First-principles data

Within vdW-DF-cx, Si1 Te3 Tl2 [Pnma] is found to have a calculated band gap of 0.06 eV.
Within r²SCAN, the (01-12) surface of delafossite CuGaO2 [R-3m] is found to have an ionization potential of 4.91 eV.
Y2TaReB8 [Pmc21] (temperature: 300) was studied in Boltzmann equation in r2SCAN, where its mean lattice thermal conductivity in r2SCAN at 300 K equals 37.9 W/(m K), its lattice thermal conductivity in its worst direction at 300 K by the Boltzmann equation in r2SCAN equals 32.43 W/(m K), its ratio of the best direction's lattice thermal conductivity to the worst's at 300 K by the Boltzmann equation in r2SCAN equals 1.50, its mean width of the phonons, as a share of their frequency, at 300 K by the Boltzmann equation in r2SCAN equals 0.34 % and its share of the lattice thermal conductivity that is tunnelling between modes at 300 K by the Boltzmann equation in r2SCAN equals 0.52 %.
KSmO2 [R-3m] was studied in HSE (remark: 4f levels left out), where its calculated band gap equals 5.28 eV.